First-principles data

* alpha-Al2O3, Ag substituting for Al, M_tot = 2 μ_B at q = 0, M_tot = 1 μ_B at q = -1: r2SCAN (remark: such values missed their lab check) relaxation energy (charge 0, from the geometry of charge -1) 1.04 eV, Huang Rhys factor (charge 0, from the geometry of charge -1) 19, effective phonon energy (charge 0, along the 0/-1 configuration coordinate) 43 meV, relaxation energy (charge -1, from the geometry of charge 0) 1.13 eV, Huang Rhys factor (charge -1, from the geometry of charge 0) 21, effective phonon energy (charge -1, along the 0/-1 configuration coordinate) 43 meV
* baddeleyite (ZrO2), Pd substituting for Zr, spin-polarized, total moment 1 μB at charge state -1 and 0 μB at charge state -2, not the lowest-energy structure but a metastable one at charge state -1: HISS (remark: such values missed their lab check) relaxation energy (charge -1, from the geometry of charge -2) 0.99 eV, Huang Rhys factor (charge -1, from the geometry of charge -2) 41, effective phonon energy (charge -1, along the -1/-2 configuration coordinate) 19 meV, relaxation energy (charge -2, from the geometry of charge -1) 1.52 eV, Huang Rhys factor (charge -2, from the geometry of charge -1) 54, effective phonon energy (charge -2, along the -1/-2 configuration coordinate) 24 meV
* c-Si, Pt substitutional adjacent to a Te substitutional, M_tot = 1 μ_B at q = +1, M_tot = 0 μ_B at q = 0: r2SCAN (remark: the spin is unsure; such values missed their lab check) relaxation energy (charge +1, from the geometry of charge 0) 0.15 eV, Huang Rhys factor (charge +1, from the geometry of charge 0) 11, effective phonon energy (charge +1, along the +1/0 configuration coordinate) 14 meV, relaxation energy (charge 0, from the geometry of charge +1) 0.13 eV, Huang Rhys factor (charge 0, from the geometry of charge +1) 11, effective phonon energy (charge 0, along the +1/0 configuration coordinate) 12 meV
* ordered Hf0.5Zr0.5O2 (space group Pc, monoclinic), Al substituting for Zr adjacent to H at an interstitial site, M_tot = 0 μ_B at q = 0, M_tot = 1 μ_B at q = -1: HISS (remark: one charge is never the lowest (negative U); from an extrapolated curve; such values missed their lab check) relaxation energy (charge -1, from the geometry of charge 0) 0.98 eV, Huang Rhys factor (charge -1, from the geometry of charge 0) 21
* monoclinic HfO2 (space group P21/c), interstitial Fe, net spin 3 μB at charge +3 and 4 μB at charge +2: HISS (remark: a lower electronic state was found; such values missed their lab check) relaxation energy (charge +3, from the geometry of charge +2) 1.44 eV, Huang Rhys factor (charge +3, from the geometry of charge +2) 26, effective phonon energy (charge +3, along the +3/+2 configuration coordinate) 50 meV, relaxation energy (charge +2, from the geometry of charge +3) 1.54 eV, Huang Rhys factor (charge +2, from the geometry of charge +3) 31, effective phonon energy (charge +2, along the +3/+2 configuration coordinate) 46 meV
* α-quartz SiO2 (space group P3221), Al on Si's site next to Zr on Si's site, net spin 1 μB at charge 0 and 0 μB at charge -1: r2SCAN (remark: the pair isn't bound at some charges; from an extrapolated curve; such values missed their lab check) relaxation energy (charge 0, from the geometry of charge -1) 0.69 eV, Huang Rhys factor (charge 0, from the geometry of charge -1) 18
* cassiterite (SnO2), vacant Sn site, spin-polarized, total moment 1 μB at charge state -1 and 2 μB at charge state -2, not the lowest-energy structure but a metastable one at charge state -1: r2SCAN (remark: may be a broken-symmetry spin state; one charge is never the lowest (negative U); such values missed their lab check) relaxation energy (charge -1, from the geometry of charge -2) 0.45 eV, Huang Rhys factor (charge -1, from the geometry of charge -2) 8.0, effective phonon energy (charge -1, along the -1/-2 configuration coordinate) 38 meV, relaxation energy (charge -2, from the geometry of charge -1) 0.47 eV, Huang Rhys factor (charge -2, from the geometry of charge -1) 8.3, effective phonon energy (charge -2, along the -1/-2 configuration coordinate) 41 meV